tetragonal HfZr<sub>3</sub>NbN<sub>5</sub> in I4mm / PET-OMAD-S (machine-learned potential) / elastic constant C44 105.7 GPa / Poisson's ratio (Hill average) 0.268 / longitudinal speed of sound in a polycrystal 7.065 km/s / transverse speed of sound in a polycrystal 3.975 km/s / elastic Debye temperature 584.3 K
tetragonal CoPtNiCuAl<sub>4</sub> in I4mm / DFT (r2SCAN) / energy of formation -0.66 eV/atom
monoclinic CdHg<sub>3</sub>Ge<sub>2</sub>Te<sub>8</sub> in C2 / DFT (r2SCAN) / mean electron mass 0.11 m_e
tetragonal ScPtPd<sub>2</sub> in P4/mmm, neutral palladium-site vacancy (V<sub>Pd</sub>), 32-atom cell / DFT (r2SCAN) / mean outward shift of the defect site's first shell of neighbours -0.037 Å / largest shift of a host atom 0.074 Å
tetragonal Ir<sub>4</sub>CoAl<sub>5</sub> in P4/mmm / PBEsol+DMFT / largest lasting moment of a d shell in the paramagnet 0.283 μB / largest instantaneous moment of a d shell 1.349 μB / mass enhancement of the quasiparticles 1.343
tetragonal Pt<sub>10</sub>CdSbSi<sub>2</sub> in I4/mmm / DFT (r2SCAN) / density of states within about 0.4 eV of the Fermi level 0.286 states/eV per atom / energy of mixing from Pt5CdSi and Pt5SbSi in the P4/mmm structure -43.91 meV/atom
orthorhombic Ti<sub>3</sub>Pd<sub>2</sub>PtGe<sub>2</sub>Si in Amm2 / DFT-PBEsol / energy of formation -0.84 eV/atom
monoclinic Nb<sub>3</sub>Mo<sub>2</sub>CrC<sub>4</sub>N<sub>2</sub> in C2/m / PET-OMat-S (machine-learned potential) (remark: not the ground state) / volume 10.8 Å³/atom
Ni3Al2AgCu9 in Cm / PBEsol+DMFT / calculated band gap 0.00 eV
orthorhombic TiTaCo<sub>2</sub>Al<sub>4</sub> in Pmm2, molybdenum atom occupying a tantalum lattice site (Mo<sub>Ta</sub>), 1 in 4 / DFT (r2SCAN) / substitution energy -0.19 eV
Ruddlesden–Popper Sr3V2O7 in I4/mmm, K substituting for Sr (9-fold site), 1 in 12 / HSE03 / net spin moment of the cell 7 μB / largest spin moment on one atom 0.971 μB
orthorhombic Ca<sub>5</sub>YAg<sub>3</sub> in Amm2 / DFT (r2SCAN) / density 3.787 g/cm³ / mean distance to the nearest neighbour 3.139 Å / lattice constant a 4.669 Å / lattice constant b 13.98 Å / lattice constant c 8.235 Å / mean distance from Ca to its 4 nearest neighbours 3.240 Å
rhombohedral CaHgBr<sub>2</sub> (11-20) in R-3m, 10.4 Å film / DFT-PBEsol / surface energy 0.23 J/m2
tetragonal WCo<sub>3</sub>Ni<sub>4</sub> in I4/mmm, iron atom occupying a cobalt lattice site (Fe<sub>Co</sub>) (next to 4 Co and 8 Ni), 1 in 12 / DFT (r2SCAN) / lattice constant a 3.490 Å / lattice constant c 14.73 Å / mean distance from the doped site to its 12 nearest neighbours 2.517 Å / change in volume per atom 0.294 %
monoclinic Sr<sub>5</sub>AgO<sub>6</sub> (0 1 0) in C2/m, 15.8 Å film / hybrid DFT (HSE06) / work function 1.81 eV
orthorhombic NaCuZrTe<sub>3</sub> (1 0 0) in Pnma, 7.4 Å film / HISS / calculated band gap 0.73 eV